Calculated properties

| compound | space group | system | functional | result |
|---|---|---|---|---|
| monoclinic H1 Mn1 O2 | Cm, monoclinic | double counting: following, kelvin: 600 | PBEsol+DMFT at 600 K | percentage of magnetic-ion-derived states at the poorer edge of the DMFT gap E<sub>g</sub>, reported as 0 if E<sub>g</sub> is zero or set by a wide band 65 % |
| orthorhombic Ni9 Sn1 | Cmmm, orthorhombic | double counting: fixed, kelvin: 600 | PBEsol+DMFT at 600 K with a fixed double counting | percentage of magnetic-ion-derived states at the poorer edge of the DMFT gap E<sub>g</sub>, reported as 0 if E<sub>g</sub> is zero or set by a wide band 0.0 % |
| rhombohedral Ca1 Li3 Mn1 N3 | R-3, rhombohedral | j: 0.45, double counting: following, kelvin: 600 | PBEsol+DMFT at 600 K with J = 0.45 eV | percentage of magnetic-ion-derived states at the poorer edge of the DMFT gap E<sub>g</sub>, reported as 0 if E<sub>g</sub> is zero or set by a wide band 0.0 % |
| trigonal Cl7 Cr3 Se1 | P3m1, trigonal | double counting: following, kelvin: 600 | PBEsol+DMFT at 600 K | percentage of magnetic-ion-derived states at the poorer edge of the DMFT gap E<sub>g</sub>, reported as 0 if E<sub>g</sub> is zero or set by a wide band 64 %; mean persistent Cr moment (DMFT) 3.1 μB |
| Ba2FeWO6 | P-6m2 | double counting: following, kelvin: 600 | PBEsol+DMFT at 600 K | percentage of magnetic-ion-derived states at the poorer edge of the DMFT gap E<sub>g</sub>, reported as 0 if E<sub>g</sub> is zero or set by a wide band 0.0 % |
| hexagonal Be3 Mn2 Ni1 | P6<sub>3</sub>/mmc, hexagonal | double counting: fixed, kelvin: 600 | PBEsol+DMFT at 600 K with a fixed double counting | percentage of magnetic-ion-derived states at the poorer edge of the DMFT gap E<sub>g</sub>, reported as 0 if E<sub>g</sub> is zero or set by a wide band 0.0 % |
| Cr3Si-type Ti<sub>3</sub>Pt | - | double counting: fixed, kelvin: 600 | PBEsol+DMFT at 600 K with a fixed double counting | percentage of magnetic-ion-derived states at the poorer edge of the DMFT gap E<sub>g</sub>, reported as 0 if E<sub>g</sub> is zero or set by a wide band 0.0 % |
| tetragonal Cl3 Cu1 Rb1 | I4/mcm, tetragonal | double counting: fixed, kelvin: 600 | PBEsol+DMFT at 600 K with a fixed double counting | percentage of magnetic-ion-derived states at the poorer edge of the DMFT gap E<sub>g</sub>, reported as 0 if E<sub>g</sub> is zero or set by a wide band 0.0 % |